Simulation summary

formula & system & theory & remark & result \\
\hline
CoSi2(111) without adsorbates, its outer trilayer consisting of one Co plane between two Si planes & Si atom (in SiH3; bonded to 3 H, and to Co and Si of the surface) of reacted Si2H6 (split into SiH3 (on Co) and SiH3 (on Co and Si)), adsorbate coverage of 0.91 per nm² & RPBE ΔSCF on r²SCAN+rVV10 geometries & not checked against measurements; other products may be lower & core-level Si 2p3/2 binding-energy shift (relative to Si bonded to 3 H and Si in gaseous Si2H6, after adding the adsorbate-free surface's work function) -1.58 eV \\
OH-terminated amorphous SiO2 (4.1 OH nm⁻²) & Si atom (in H8NSi3; bonded to 3 H and N; one of 2 alike) of the adsorbed product of the step O-H* + SiH3(NSi2H6) → O-SiH2(NSi2H6)* + H2, adsorbate coverage of 0.69 per nm² & r²SCAN ΔSCF on r²SCAN+rVV10 geometries & not checked against measurements; one small patch, and a learned potential made the glass; the surface is metastable, as it has a lower form; the product may have lower forms & core-level Si 2p3/2 binding-energy shift (relative to Si bonded to 3 H and N in gaseous SiH3(NSi2H6)) -0.51 eV; initial-state part of the Si 2p3/2 shift (relative to Si bonded to 3 H and N in gaseous SiH3(NSi2H6)) 0.24 eV; final-state (screening) part of the Si 2p3/2 shift (relative to Si bonded to 3 H and N in gaseous SiH3(NSi2H6)) -0.75 eV \\
bare Cu(111) & Si atom (bonded to 3 H and N, and to 2 Cu of the surface) of intact adsorbed SiH3(NiPr2), coverage 1.14 per nm² & r²SCAN ΔSCF on r²SCAN+rVV10 geometries & not checked against measurements; at best metastable, as a reacted form is lower & core-level Si 2p3/2 binding-energy shift (relative to Si bonded to 3 H and N in gaseous SiH3(NiPr2), after adding the adsorbate-free surface's work function) -1.10 eV; initial-state part of the Si 2p3/2 shift (relative to Si bonded to 3 H and N in gaseous SiH3(NiPr2), after adding the adsorbate-free surface's work function) 1.91 eV; final-state (screening) part of the Si 2p3/2 shift (relative to Si bonded to 3 H and N in gaseous SiH3(NiPr2), after adding the adsorbate-free surface's work function) -3.01 eV \\
clean C54-TiSi2(001) & Si atom (bonded to 3 H and N; one of 2 alike) of intact adsorbed trisilylamine, adsorbate coverage of 0.64 per nm² & r²SCAN ΔSCF on r²SCAN+rVV10 geometries & not checked against measurements; the thin slab distorts; the surface is metastable, as it has a lower form; at best metastable, as a reacted form is lower; a bond of the surface opens & core-level Si 2p3/2 binding-energy shift (relative to Si bonded to 3 H and N in gaseous SiH3(NSi2H6), after adding the adsorbate-free surface's work function) -1.94 eV; initial-state part of the Si 2p3/2 shift (relative to Si bonded to 3 H and N in gaseous SiH3(NSi2H6), after adding the adsorbate-free surface's work function) 0.39 eV; final-state (screening) part of the Si 2p3/2 shift (relative to Si bonded to 3 H and N in gaseous SiH3(NSi2H6), after adding the adsorbate-free surface's work function) -2.33 eV \\
hydroxylated wurtzite ZnO(0001), with 5.6 bridging OH per nm² & Si atom (in ClH2Si; bonded to 2 H and Cl, and to O of the surface) of the adsorbed product of the step O-H* + SiH2Cl2 → O-SiH2Cl* + HCl, coverage 0.92 per nm² & HSE06 ΔSCF on r²SCAN+rVV10 geometries & not checked against measurements; the slab has an unscreened polarization field; the product may have lower forms & core-level Si 2p3/2 binding-energy shift (relative to Si bonded to 2 H and 2 Cl in gaseous SiH2Cl2) -3.36 eV \\
bare RuAl(110) & Si atom (in C2H6Si; bonded to 2 C, and to 2 Ru of the surface) of reacted SiMe3Cl (split into C2H6Si (on Ru), CH3 (on Ru) and Cl (on Al and Ru)), coverage 1.00 per nm² & r²SCAN ΔSCF on r²SCAN+rVV10 geometries & not checked against measurements; other products may be lower & core-level Si 2p3/2 binding-energy shift (relative to Si bonded to 3 C and Cl in gaseous SiMe3Cl, after adding the adsorbate-free surface's work function) -3.09 eV; initial-state part of the Si 2p3/2 shift (relative to Si bonded to 3 C and Cl in gaseous SiMe3Cl, after adding the adsorbate-free surface's work function) 0.00 eV; final-state (screening) part of the Si 2p3/2 shift (relative to Si bonded to 3 C and Cl in gaseous SiMe3Cl, after adding the adsorbate-free surface's work function) -3.09 eV \\
hydroxylated m-HfO2(-111) with terminal and bridging OH coverages of 2.3 and 2.3 nm⁻² & Si atom (bonded to 3 H and N, and to 2 O of the surface) of intact adsorbed trisilylamine, adsorbate coverage of 0.76 per nm² & HSE06 ΔSCF on r²SCAN+rVV10 geometries & not checked against measurements & core-level Si 2p3/2 binding-energy shift (relative to Si bonded to 3 H and N in gaseous SiH3(NSi2H6)) -1.17 eV \\
Ir(111), with a quarter layer of O in fcc hollows (2×2) & Si atom (in Cl2Si; bonded to 2 Cl, and to O and Ir of the surface) of reacted Si2Cl6 (split into Cl2Si (on Ir and O), Cl3OSi (with O from the slab, on Ir) and Cl (on Ir)), coverage 0.98 per nm² & RPBE ΔSCF on r²SCAN+rVV10 geometries & not checked against measurements; other products may be lower & core-level Si 2p3/2 binding-energy shift (relative to Si bonded to 3 Cl and Si in gaseous Si2Cl6, after adding the adsorbate-free surface's work function) -2.06 eV \\
clean NiSi(010) surface (indexed in Pnma with b as the shortest axis) & Si atom (in SiH2; bonded to 2 H, and to 2 Si and Ni of the surface) of reacted SiH3 (split into SiH2 (on Ni and Si) and H (on Si)), adsorbate coverage of 0.89 per nm² & r²SCAN ΔSCF on r²SCAN+rVV10 geometries & not checked against measurements; the thin slab distorts; the surface is metastable, as it has a lower form; other products may be lower & core-level Si 2p3/2 binding-energy shift (relative to Si bonded to 4 H in gaseous SiH4, after adding the adsorbate-free surface's work function) -2.93 eV; initial-state part of the Si 2p3/2 shift (relative to Si bonded to 4 H in gaseous SiH4, after adding the adsorbate-free surface's work function) 0.84 eV; final-state (screening) part of the Si 2p3/2 shift (relative to Si bonded to 4 H in gaseous SiH4, after adding the adsorbate-free surface's work function) -3.77 eV \\
bare Si(100), with buckled dimers (p(2×2)) & Si atom (in C3H9Si; bonded to 3 C, and to Si of the surface) of the adsorbed product of the step SiMe3Cl → SiMe3* + Cl*, coverage 0.85 per nm² & r²SCAN ΔSCF on r²SCAN+rVV10 geometries & not checked against measurements; the product may have lower forms & core-level Si 2p3/2 binding-energy shift (relative to Si bonded to 3 C and Cl in gaseous SiMe3Cl) -2.09 eV; initial-state part of the Si 2p3/2 shift (relative to Si bonded to 3 C and Cl in gaseous SiMe3Cl) -0.07 eV; final-state (screening) part of the Si 2p3/2 shift (relative to Si bonded to 3 C and Cl in gaseous SiMe3Cl) -2.02 eV \\
Si-face 4H-SiC(0001) with 1 ML of H in on-top sites & Si atom (in C3H9Si; bonded to 3 C, and to Si of the surface) of the adsorbed product of the step Si-H* + SiMe3(NMe2) → Si-SiMe3* + HNMe2, adsorbate coverage of 1.02 per nm² & r²SCAN ΔSCF on r²SCAN+rVV10 geometries & not checked against measurements; the product may have lower forms & core-level Si 2p3/2 binding-energy shift (relative to Si bonded to N and 3 C in gaseous SiMe3(NMe2)) -0.99 eV; initial-state part of the Si 2p3/2 shift (relative to Si bonded to N and 3 C in gaseous SiMe3(NMe2)) 0.75 eV; final-state (screening) part of the Si 2p3/2 shift (relative to Si bonded to N and 3 C in gaseous SiMe3(NMe2)) -1.74 eV \\
(0001) surface of β-Si3N4 with NH2 and NH coverages of 6.0 and 6.0 nm⁻² & Si atom (in C8H11O2Si; bonded to 2 O and C, and to N of the surface) of the adsorbed product of the step N-H* + SiPh(OMe)3 → N-SiPh(OMe)2* + MeOH, adsorbate coverage of 0.67 per nm² & HSE06 ΔSCF on r²SCAN+rVV10 geometries & not checked against measurements; the product may have lower forms & core-level Si 2p3/2 binding-energy shift (relative to Si bonded to 3 O and C in gaseous SiPh(OMe)3) -1.46 eV \\
AlN(10-10), with one OH on each top Al and one H on each top N & Si atom (in C3H9Si; bonded to 3 C, and to O of the surface) of the adsorbed product of the step O-H* + SiMe3(NMe2) → O-SiMe3* + HNMe2, coverage 1.08 per nm² & r²SCAN ΔSCF on r²SCAN+rVV10 geometries & not checked against measurements; the surface is metastable, as it has a lower form; the product may have lower forms & core-level Si 2p3/2 binding-energy shift (relative to Si bonded to N and 3 C in gaseous SiMe3(NMe2)) -0.39 eV; initial-state part of the Si 2p3/2 shift (relative to Si bonded to N and 3 C in gaseous SiMe3(NMe2)) 0.38 eV; final-state (screening) part of the Si 2p3/2 shift (relative to Si bonded to N and 3 C in gaseous SiMe3(NMe2)) -0.77 eV \\
(2×2)-O/Ru(0001) (0.25 ML, hcp hollow) & Si atom (in Cl4Si2; bonded to 2 Cl and Si, and to 2 Ru of the surface) of reacted Si2Cl6 (split into Cl4Si2 (on O and Ru) and 2 × Cl (on Ru)), adsorbate coverage of 0.99 per nm² & RPBE ΔSCF on r²SCAN+rVV10 geometries & not checked against measurements; other products may be lower & core-level Si 2p3/2 binding-energy shift (relative to Si bonded to 3 Cl and Si in gaseous Si2Cl6, after adding the adsorbate-free surface's work function) -3.34 eV \\
bare Co(0001) & Si atom (in C2H6Si; bonded to 2 C, and to 2 Co of the surface) of the adsorbed product of the step SiMe3* → SiMe2* + Me* (earlier: SiMe3(NMe2) dissociates at its bond to NMe2), coverage 1.19 per nm² & RPBE ΔSCF on r²SCAN+rVV10 geometries & not checked against measurements; the product may have lower forms & core-level Si 2p3/2 binding-energy shift (relative to Si bonded to N and 3 C in gaseous SiMe3(NMe2), after adding the adsorbate-free surface's work function) -1.83 eV \\
adsorbate-free Mo(110) & Si atom (in C4H12NSi; bonded to N and 2 C, and to 2 Mo of the surface) of reacted SiMe3(NMe2) (split into C4H12NSi (on Mo) and CH3 (on Mo)), adsorbate coverage of 0.89 per nm² & r²SCAN ΔSCF on r²SCAN+rVV10 geometries & not checked against measurements; other products may be lower & core-level Si 2p3/2 binding-energy shift (relative to Si bonded to N and 3 C in gaseous SiMe3(NMe2), after adding the adsorbate-free surface's work function) -0.92 eV; initial-state part of the Si 2p3/2 shift (relative to Si bonded to N and 3 C in gaseous SiMe3(NMe2), after adding the adsorbate-free surface's work function) 1.89 eV; final-state (screening) part of the Si 2p3/2 shift (relative to Si bonded to N and 3 C in gaseous SiMe3(NMe2), after adding the adsorbate-free surface's work function) -2.81 eV \\